DFT results

With HSE06@PBE, we obtain for a neutral S vacancy in wurtzite CdS (P6₃mc, No. 186) (supercell size: 36 atoms) a theoretical widest gap near the Fermi level of 2.781 eV and a theoretical gap between filled and empty levels of 2.781 eV. As measured, undoped CdS (P63mc) has a band gap of 2.42 eV (bulk). Calculations on Al at the Ga position in ordered In₁.₅Ga₀.₅O₃ (R3, No. 146) (1/4 substitution) with HSE06@PBE yield a theoretical widest gap near the Fermi level of 2.706 eV and a theoretical gap between filled and empty levels of 2.706 eV. With HSE06@PBE, we obtain for the (001) facet of NbYO₄ (P2/c, No. 13) (10.5 Å slab) an electron affinity of 2.83 eV. With GGA-PBE, we obtain for the (010) surface of marcasite-type FeSe2 (Pnnm) (14.5 Å film) (remark: doubtful: the gap is so narrow that the bands may be crossed or inverted) a theoretical band gap of 0.03 eV. In the lab, bulk FeSe2 (Pnnm) shows a band gap of 0.9 eV. Calculations on Zn₆Se₃Te₂S (P1, No. 1) with r²SCAN yield a volume of 21.8 Å³/atom. With GGA-PBEsol, we obtain for Ge at the As position in AuK₅As₂ (P6₃/mmc, No. 194) (1/8 substitution) a lattice constant a of 5.696 Å, a lattice constant c of 19.26 Å, a mean distance from the doped site to its nearest neighbour of 2.461 Å and a change in volume per atom of 0.911 %. Calculations on a nanosheet of PbO (Pmn2₁, No. 31) (2 monolayers) with PBE+D3(BJ) (remark: doubtful) yield a hole mass (harmonic mean over directions) of 2.566 m_e. Calculations on V₂H (I4₁/amd, No. 141) with r²SCAN yield a lattice constant a of 5.853 Å and a lattice constant c of 6.668 Å. Experiment gives it a = 6.001, c = 6.619 Å (β1, tetragonal). With rev-vdW-DF2, we obtain for Br at the Se position (site 2 of 3) in ordered MoS₀.₅Se₁.₅ (P3m1, No. 156) (1/12 substitution) a lattice constant a of 3.270 Å, a lattice constant c of 12.84 Å, a mean distance from the doped site to its 3 nearest neighbours of 2.651 Å and a change in volume per atom of 0.136 %. Calculations on ordered InAs₀.₂₅P₀.₅Sb₀.₂₅ (I-42m, No. 121) with MACE-MPA-0 (machine-learned potential) yield a volume of 29.5 Å³/atom. With r2SCAN+D4, we obtain for ordered InSb₀.₂₅As₀.₇₅ (P-43m, No. 215) (remark: doubtful) a highest zone-centre vibration of the computed cell of 205.5 cm⁻¹. With r²SCAN, we obtain for YLuO₃ (Cm, No. 8) a mean electronic relative permittivity of 4.100 and a long-wavelength refractive index (mean over directions) of 2.025. With SCAN, we obtain for the (001) facet of rocksalt KF (21.2 Å slab) an ionization energy of 6.40 eV. Measurements on KF (Fm-3m) find an ionisation energy of 10.44 eV (photoelectric threshold). Calculations on the (110) facet of TiMo (Pm-3m, No. 221) (6.6 Å slab) with EAM (force field) yield a surface energy of 1.70 J/m2. Calculations on the (100) facet of Sn₂HgAu₉ (C2, No. 5) (13.1 Å slab) with GGA-PBE yield a mean distance to the nearest neighbour of 2.827 Å, a distance between the film's outermost nuclei of 12.46 Å and a shortest distance between two atoms of 2.666 Å. Calculations on the (001) surface of delta′-Ti2N (I41/amd) (11.0 Å film) with LDA yield a surface energy of 2.43 J/m2. With HSE, we obtain for a nanosheet of BiSbTe₃ (P2/m, No. 10) (1-layer) an ionization energy of 5.37 eV. With PET-OMat-S (machine-learned potential), we obtain for Sc at the vanadium position in VSiC₂ (R3m, No. 160) (1/7 substitution) a substitution energy of -0.64 eV. Calculations on P at the Te position (next to 1 Mg and 3 Zn) in Zn₂MgTe₃ (P3m1, No. 156) (with 8.33% phosphorus) with HSE yield a theoretical widest gap near the Fermi level of 2.141 eV and a theoretical gap between filled and empty levels of 0.000 eV. Calculations on the (10-10) facet of AlN (13.5 Å slab) with GGA-PBEsol (remark: doubtful: it includes the strain energy of another functional's geometry) yield a surface energy of 2.28 J/m2. Calculations on ZnPdMg₄ (C2/m, No. 12) with PET-OMat-S (machine-learned potential) yield an energy of formation of -0.30 eV/atom. With vdW-DF-cx, we obtain for a nanosheet of Sn₂GeSe₆ (C2/m, No. 12) (1-layer) (remark: doubtful: it includes the strain energy of another functional's geometry) an energy of formation of -0.21 eV/atom. Calculations on a nanosheet of BiSb₃Te₆ (Pm, No. 6) (2 monolayers) with PBE+D3(BJ) yield a cleavage energy of 0.45 J/m2. Calculations on the (100) surface of LiAg3Cl4 (C2/m) (19.1 Å film) with GGA-PBEsol yield an electron affinity of 4.58 eV. With GGA-PBEsol, we obtain for SnSrP (P4/nmm, No. 129) a density of states within about 0.4 eV of the Fermi level of 0.265 states/eV per atom. With r2SCAN+D3(BJ), we obtain for a nanosheet of BiSbSe₂Te (R3m, No. 160) (1-layer) an electron affinity of 4.63 eV. With PBE+D3(BJ), we obtain for In at the Mo position in Mo₂WNbS₈ (P-6m2, No. 187) (1/8 substitution) a lattice constant a of 3.222 Å, a lattice constant c of 23.97 Å, a mean distance from the doped site to its 6 nearest neighbours of 2.548 Å and a change in volume per atom of 1.705 %. With AM05, we obtain for Cl substituting for Te in rock-salt LaTe (Fm-3m) (1 in 16) a density of states within about 0.4 eV of the Fermi level of 0.696 states/eV per atom. With AM05, we obtain for NaLi5ZnGa2 (Cm) (remark: doubtful: it includes the strain energy of another functional's geometry) an energy of formation of -0.08 eV/atom. With GGA-PBE, we obtain for a sheet of Sc2Sb6SeSTe10 (remark: doubtful: it includes the strain energy of another functional's geometry) an energy of mixing from ScSb3SeTe5 and ScSb3STe5 as such sheets of -0.170 meV/atom. With GGA-PBEsol, we obtain for the (110) facet of δ-H₄NBr (14.0 Å slab) an electron affinity of 1.79 eV. With GGA-PBEsol, we obtain for HfC (I4/mmm, No. 139) (biaxially strained by +1% in the (001) plane) a lattice constant a of 3.289 Å and a lattice constant c of 4.587 Å.